First-principles data

| compound | case | theory | remark | ECN of cation layer 1 from the higher-vacuum-level face | ECN of cation layer 2 from the higher-vacuum-level face | ECN of cation layer 3 from the higher-vacuum-level face | ECN of cation layer 4 from the higher-vacuum-level face | ECN of cation layer 5 from the higher-vacuum-level face | ECN of cation layer 6 from the higher-vacuum-level face |
|---|---|---|---|---|---|---|---|---|---|
| free-standing Hf0.5Zr0.5O2 slab (parent phase: monoclinic P21/c, orientation: (110), cation layers: 8) | 1 NH3 adsorbed on each side of the slab per 38 Å² cell, alternating Hf and Zr cation planes | r2SCAN+rVV10 | not checked against measurements; sensitive to the arrangement of H | 5.7 | 6.6 | 6.7 | 6.7 | 6.7 | 6.7 |